Compound & System & Theory & Quadrupole coupling eQVzz/h of ¹¹B [MHz] & Net spin on the atom (in its Voronoi cell) [electrons] & Net p spin on the atom (in its PAW sphere) [electrons] \\
\hline
c-boron nitride & defect pair of a C atom occupying a N lattice site and a Mg atom occupying a B lattice site, charge -1, spin 1/2, about C3v symmetry, nucleus: B with 4 N at 1.56 to 1.57 Å, 2.71 Å from the atom with the most spin, mean of 3 alike & HSE06 hybrid DFT & 0.07 & -0.001 & -0.001 \\